DFT results

PET-OMat-S (machine-learned potential) run on TaS2H (R3m), Se at the S position (site 1 of 2), 1 in 14 (remark: doubtful: it includes the strain energy of another functional's geometry) finished: substitutional energy = 0.3 eV
r²SCAN run on SnTi3O7 (P21/m), Ag at the Sn position, 1 in 4 finished: maximum spin magnetic moment on a single atom = 0.132 Bohr magnetons
RPA@r2SCAN run on WSO2 (P4/mmm) (remark: doubtful: the cell and its end members may not have kept one structure) finished: ΔH_mix relative to WO3 (Pm-3m) and WS3 (Pm-3m) = 16.27 meV per atom
HSE06 run on Cd2HgS2Se (Cmc21), (100) surface, 18.9 Å film finished: computed Eg (direct) = 1.725 eV
LDA run on RhNi3 (Pm-3m), (111) surface plane, 8.2 Å film (remark: doubtful: it includes the strain energy of another functional's geometry) finished: surface energy per unit area = 2.4 J m-2
r2SCAN+rVV10 run on Cs4RuO4 (C2/m) finished: maximum spin magnetic moment on a single atom = 1.122 Bohr magnetons
PBEsol run on Na2PdCl6, neutral Na-on-Pd antisite in a sheet, 36-atom cell finished: total magnetization of the cell = 3 Bohr magnetons, maximum spin magnetic moment on a single atom = 0.338 Bohr magnetons
PBEsol run on VIr2Al8 (Immm), (001) surface plane, 11.1 Å film finished: surface energy per unit area = 2.1 J m-2
HSEsol run on CsH6AsC2Se2 (C2/c), Ge at the As position, 1 in 4 finished: computed largest energy gap near the Fermi level = 1.850 eV, computed E_LUMO − E_HOMO = 1.558 eV, total magnetization of the cell = 1 Bohr magnetons, maximum spin magnetic moment on a single atom = 0.303 Bohr magnetons
r2SCAN+D3(BJ) run on YSc4AlN6 (Pm) finished: computed largest energy gap near the Fermi level = 0.576 eV, computed E_LUMO − E_HOMO = 0.576 eV
PBEsol run on Sc6Se2S3 (C2/m), (010) surface, 16.4 Å film finished: surface energy per unit area = 1.1 J m-2
PBEsol run on ZrRh3Zn2 (P-3m1), (10-10) surface plane, 7.5 Å film finished: mean density of states in a window of roughly ±0.2 eV centred on EF = 0.447 states/eV per atom
MACE-MPA-0 (machine-learned potential) run on Sr5CaZn4Ga2 (P3m1) finished: volume per atom = 29 A^3/atom
r2SCAN+SOC run on Hf2As (P-62m) finished: mean density of states in a window of roughly ±0.2 eV centred on EF = 0.727 states/eV per atom
LDA run on GaAlP2 (R-3m), (11-20) surface plane, 9.6 Å film finished: ionization energy = 5.3 eV
HSE06+D3(BJ) run on La2GeI2 (R-3m), P at the Ge position, 1 in 7 (remark: doubtful) finished: total magnetization of the cell = 1 Bohr magnetons